DFT results

Mn3Ge (space group I4/mmm) (+1% biaxial strain parallel to (100)) was studied in DFT-r2SCAN (remark: not the ground state; without LO-TO splitting), where its top zone-centre optical mode equals 268 1/cm.
Within rVV10, Sn2GeSSe5 (space group P3m1) is found to have a mean atomic volume of 25.2 Å^3/atom.
Within DFT-r2SCAN, Hf2GaBi3 (space group P-4m2) (under an applied pressure of 3 GPa) is found to have a density of states N(E) averaged over approximately EF ± 0.2 eV of 0.406 states/eV per atom.
Within DFT-HSE06, Ti4RuPd (space group P4/mmm) (-3% biaxial strain parallel to (001), zero out-of-plane strain) is found to have a ΔE vs. the undeformed cell of 37.81 meV atom⁻¹ and a direction-averaged in-plane stress σip (positive for tension) of -13.95 GPa.
Within optB86b-vdW, Ba2Ag5BiSe6 (space group C2/m) (remark: doubtful: it includes the strain energy of another functional's geometry) is found to have a heat of formation of -0.73 eV atom⁻¹.
Within r2SCAN+rVV10, Al4NP2As (space group P-4m2) is found to have a calculated energy band gap of 1.30 eV.
Cu2Al2SeS3 (space group C2) was studied in DFT-r2SCAN (remark: without LO-TO splitting), where its top zone-centre optical mode equals 437 1/cm.
MoRu2Ni2 (space group I4mm) was studied in DFT-PBEsol, where its second-order elastic constant C33 equals 363.1 GPa, its second-order elastic constant C44 equals 181.9 GPa, its νH equals 0.310, its longitudinal wave velocity of the polycrystalline aggregate equals 6.354 km s⁻¹, its shear sound speed (polycrystalline) equals 3.331 km s⁻¹ and its θD from elastic constants equals 476.9 K.
Within r2SCAN+D3(BJ), TiSnO4 (space group I41/amd) is found to have a mean atomic volume of 12.0 Å^3/atom.
Within DFT-r2SCAN, TiNb6In (space group Pm-3) (remark: doubtful) is found to have an electron-phonon resistivity at 300 K of 113.0 μΩ cm.
Within HISS+SOC, Hf2GaN (space group R3m) (under an applied pressure of 10 GPa) is found to have a density of states N(E) averaged over approximately EF ± 0.2 eV of 0.271 states/eV per atom and a Fermi-surface average of vF of 6.345 10⁵ m/s.
Within DFT-PBEsol, V4CN3 (space group Pmm2) is found to have a lowest q = 0 optical phonon frequency ν_opt (minus sign if imaginary) of 274.7 1/cm, an electron-phonon coupling constant λ of 0.286 and a 300 K electron mean free path of 5.359 nm.